| formula | symmetry | system | functional | remark | mass-weighted displacement ΔQ between the charge states (+2/+1) [amu^½ Å] | largest displacement of an atom between the charge states (+2/+1) [Å] |
|---|---|---|---|---|---|---|
| monoclinic hafnium dioxide | P21/c, monoclinic | vacancy–hydrogen defect pair (V_O–H_i), on the O site with 3 Hf neighbours at a mean 2.08 Å, net spin 1 μB at charge +2 and 0 μB at charge +1, in a metastable form at charge +1 | DD-r²SCAN | one charge is never the lowest (negative U); the pair isn't bound at some charges | 3.33 | 0.16 |